Calculated properties

1. AlBN₂ (R3m, no. 160), -0.8% strain applied along the [0001] axis: CHGNet 0.3.0 (machine-learned potential) total energy per atom referenced to zero strain 0.597 meV atom⁻¹, longitudinal stress in uniaxial tension (+) or compression (−) -3.056 GPa
2. Hg4Zn2S3Se3 (P3m1): HISS calculated min. direct gap 0.816 eV
3. Au2AgCoIn2 (P-4m2): r²SCAN+rVV10 (remark: not the ground state) magnetic moment per atom 0.33 Bohr magnetons per atom
4. Hf3MoCN3 (Amm2): r2SCAN meta-GGA atomic volume 11.5 A^3/atom
5. HgMgO₂ (R3̄m, no. 166): r2SCAN meta-GGA (remark: without LO-TO splitting) highest phonon wavenumber at q = 0 (without LO–TO splitting) 682 1/cm
6. Mn₂Fr₂BrCl₅ (Amm2, no. 38), +2.4% uniaxial deformation along [100], cell otherwise fixed: MVS (remark: not the ground state) largest local magnetic moment (spin contribution) 4.547 μB
7. Li₂NaSe₉ (Imm2, no. 44): HSEsol calculated bandgap 0.00 eV
8. Zr2TaRu6In3 (Cmmm): HSE12s atomic volume 16.3 A^3/atom